First-principles data

Formula  Symmetry  Case  Functional  Remark  Formation energy E_f [eV]
In₂CTe  R3m  neutral antisite indium on the tellurium sublattice, -1% biaxial epitaxial strain on (0001) (ordered-phase indexing), 28-atom simulation cell, elemental phases as reference  DFT (r2SCAN)  doubtful: it includes the strain energy of another functional's geometry  1.6
ZrP₂  Pnma  neutral zirconium vacancy, 24-atom host supercell, P-rich regime  MACE-MPA-0 (machine-learned potential)  -  1.8
ordered Ga₀.₅Al₀.₅As  P3m1  neutral aluminum vacancy (site 1 of 2), (0001) biaxial strain ε = +2.4%, 32-atom cell, relative to the pure elements  PET-OMat-S (machine-learned potential)  -  3.6
NbW₃Te₈  Pm  neutral tellurium vacancy (site 8 of 8), 24-atom simulation cell, with respect to the elemental phases  optB88-vdW  doubtful: it includes the strain energy of another functional's geometry  1.8
HfMoN₂  P6̄m2  neutral oxygen interstitial defect, 36-atom simulation cell, with respect to the elemental phases  revPBE  doubtful: it includes the strain energy of another functional's geometry  0.5
Sn₂Ge₃SiN₈  C2/m  neutral lithium interstitial defect, 28-atom simulation cell, with respect to the elemental phases  DFT-LDA  doubtful: it includes the strain energy of another functional's geometry  1.1
ordered Si₀.₅Ge₂.₅N₄  Pm  neutral germanium vacancy (site 4 of 5), 42-atom simulation cell, with respect to the elemental phases  MACE-MPA-0 (machine-learned potential)  -  8.4
C15 KBi₂  -  neutral oxygen interstitial defect, 24-atom host supercell, Bi-rich regime  DFT (PBEsol)  doubtful: it includes the strain energy of another functional's geometry  -1.2
TlAuP₂  R3m  neutral gold vacancy, 28-atom simulation cell, with respect to the elemental phases  PET-MAD-S 1.6 (machine-learned potential)  -  -1.1
ordered Hg₀.₅Zn₀.₅Se  R3m  neutral antisite mercury on the zinc sublattice, 28-atom simulation cell, with respect to the elemental phases  DFT-LDA  doubtful: it includes the strain energy of another functional's geometry  0.6
CdHfO₃  R3c  neutral oxygen vacancy, 70-atom simulation cell, with respect to the elemental phases  SevenNet-0 (machine-learned potential)  -  4.5
Sr2ZrRuO6  I4/m  neutral Sr vacancy, 30-atom cell, from the pure elements  SevenNet-0 (machine-learned potential)  -  5.2
ordered In₀.₄Al₀.₆Sb  Cm  neutral native indium interstitial, 30-atom simulation cell, with respect to the elemental phases  DFT (PBE)  doubtful  1.9
Si₂CO₆  C2  neutral hydrogen interstitial defect, 36-atom simulation cell, with respect to the elemental phases  PBE+D3(BJ)  doubtful: it includes the strain energy of another functional's geometry  2.2
ordered W₀.₅Mo₀.₅S₂  P6̄m2  neutral copper interstitial defect, 24-atom simulation cell, with respect to the elemental phases  MS2  doubtful: it includes the strain energy of another functional's geometry  1.8
perovskite-type RbNbO3  Amm2  neutral Nb vacancy, 30-atom cell, from the pure elements  DFT (r2SCAN)  -  13.5
Hf8C5  R-3m  neutral H interstitial, 26-atom cell, C-rich  PET-OMat-S (machine-learned potential)  -  -0.7
Mg₃In₂SiO₈  P1  neutral oxygen vacancy (site 6 of 8), 28-atom simulation cell, with respect to the elemental phases  AM05  doubtful: it includes the strain energy of another functional's geometry  5.0
MnSb₂Se₄  P1̄  neutral selenium vacancy (site 4 of 4), 28-atom simulation cell, with respect to the elemental phases  rVV10  not the ground state  1.7
ordered Ta₀.₅Nb₀.₅Al₃  Cmmm  neutral niobium vacancy, -0.75% equibiaxial strain parallel to (010) ({001} of the underlying tetragonal lattice), 32-atom simulation cell, pure elements as reservoirs  DFT (PBEsol)  -  2.5
half-Heusler ScNiSb  -  neutral native scandium interstitial, 24-atom simulation cell, with respect to the elemental phases  DFT (r2SCAN)  -  2.8
GeSi9  R3m  neutral Si vacancy (site 1 of 9), 30-atom cell, Ge-rich  DFT-LDA  doubtful: it includes the strain energy of another functional's geometry  3.7
ordered Hf₀.₅Zr₀.₅O₂  I4₁/a  neutral hafnium vacancy, 24-atom simulation cell, with respect to the elemental phases  r2SCAN+rVV10  doubtful: it includes the strain energy of another functional's geometry  19.0
Cd₃Ga₂O₆  Cm  neutral oxygen vacancy (site 2 of 6), 33-atom simulation cell, with respect to the elemental phases  DFT-LDA  -  1.8